First-principles data

Calculations on rhombohedral GaGeBi in R-3m with PBEsol yield a ΔE_f of 0.1 eV atom⁻¹.

With PBEsol+SOC, we obtain for Ba2AuAs in R-3m (remark: doubtful: it includes the strain energy of another functional's geometry) a ΔE_f of -0.8 eV atom⁻¹.

With PBEsol, we obtain for tetragonal CaRuIrSi2 in I-4m2 a ΔE_f of -0.9 eV atom⁻¹.

Calculations on tetragonal Hf3VCN3 in I4mm with LDA (remark: not the ground state; doubtful: it includes the strain energy of another functional's geometry) yield a ΔE_f of -1.7 eV atom⁻¹.

Calculations on Zn3BiI3 in Pm with PET-OMAD-S (machine-learned potential) yield a ΔE_f of -0.4 eV atom⁻¹.

With r2SCAN, we obtain for Ti6InGa in P-6m2 a ΔE_f of -0.3 eV atom⁻¹.

Calculations on tetragonal CsRbHg2Bi2 in P4mm with optB88-vdW (remark: doubtful: it includes the strain energy of another functional's geometry) yield a ΔE_f of -0.3 eV atom⁻¹.

With SOGGA11, we obtain for In2AlGa3P6 in P1 a ΔE_f of -0.4 eV atom⁻¹.

Calculations on tetragonal Sc3CoNiPt in I4/mmm with PBEsol yield a ΔE_f of -0.7 eV atom⁻¹.

Calculations on YRuZnSi2 in I-4m2 with PBEsol yield a ΔE_f of -0.7 eV atom⁻¹.

Calculations on tetragonal TaAg2Ga3 in P4mm with r2SCAN yield a ΔE_f of 0.1 eV atom⁻¹.

With PBEsol, we obtain for tetragonal K2PoI6 in I4/m a ΔE_f of -1.0 eV atom⁻¹.

With SevenNet-0 (machine-learned potential), we obtain for hexagonal Ca3ZnAl3Sn2 in P-62m a ΔE_f of -0.4 eV atom⁻¹.

With PBEsol, we obtain for chalcopyrite CuInSe2 in I-42d a ΔE_f of -0.4 eV atom⁻¹. Measurements on it find a formation enthalpy of -200 kJ/mol.

With HSE06, we obtain for rhombohedral cadmium(II) sulfide in R3m (remark: doubtful: it includes the strain energy of another functional's geometry) a ΔE_f of -0.8 eV atom⁻¹. When CdS (greenockite, P63mc) is measured, the formation enthalpy is -161.9 kJ/mol, or -0.839 eV/atom (298.15 K).

With PET-OMat-S (machine-learned potential), we obtain for rhombohedral cadmium germanium nitride in R3m (remark: doubtful: it includes the strain energy of another functional's geometry) a ΔE_f of 0.3 eV atom⁻¹.

Calculations on monoclinic Sr2MnZnO2S2 in Cm with PBEsol yield a ΔE_f of -1.8 eV atom⁻¹.

Calculations on rhombohedral La6TeS12 in R-3 with HSE06 yield a ΔE_f of -1.8 eV atom⁻¹.

With r2SCAN+D3(BJ), we obtain for rhombohedral Sr3Bi2S4Te2 in R-3m a ΔE_f of -1.6 eV atom⁻¹.

Calculations on orthorhombic Ba2La2AsP in Imma with r2SCAN+rVV10 yield a ΔE_f of -1.0 eV atom⁻¹.

Calculations on tetragonal Ag2Ni5 in I4/mmm with r2SCAN (remark: doubtful) yield a ΔE_f of 0.1 eV atom⁻¹.

With HSE06, we obtain for rhombohedral MgPb3S2Se2 in R3m a ΔE_f of -0.8 eV atom⁻¹.

With HSE06, we obtain for tetragonal MgAuP in P4/nmm (remark: doubtful: it includes the strain energy of another functional's geometry) a ΔE_f of -0.3 eV atom⁻¹.

Calculations on orthorhombic Hf3Rh6ZnGa2 in Immm with PET-MAD-S 1.6 (machine-learned potential) yield a ΔE_f of -0.9 eV atom⁻¹.

Calculations on orthorhombic GaInPSb in I2_12_12_1 with MACE-MPA-0 (machine-learned potential) yield a ΔE_f of -0.2 eV atom⁻¹.

Calculations on Hf2NiSn3 in R-3m with PET-OMat-S (machine-learned potential) yield a ΔE_f of -0.1 eV atom⁻¹.

With PBEsol, we obtain for PtNiGe2Si2 in R-3m a ΔE_f of -0.3 eV atom⁻¹.

Calculations on orthorhombic TaV2Ge6 in C222 with LDA (remark: doubtful: it includes the strain energy of another functional's geometry) yield a ΔE_f of -0.3 eV atom⁻¹.

With r2SCAN+rVV10, we obtain for cubic TaMo3 in Fm-3m a ΔE_f of -0.1 eV atom⁻¹.

With SevenNet-l3i5 (machine-learned potential), we obtain for hexagonal K4Na2AsP in P-6m2 a ΔE_f of -0.4 eV atom⁻¹.

Calculations on monoclinic Ag2InGaSe2Te2 in C2 with MS-PBEl yield a ΔE_f of -0.3 eV atom⁻¹.

With PBEsol, we obtain for trigonal Cd2Zn2S3Te in P3m1 a ΔE_f of -0.6 eV atom⁻¹.